Calculated properties

## MgSe₄W (space group P2/c, No. 13)
MN15-L results
computed bandgap energy: 0.00 eV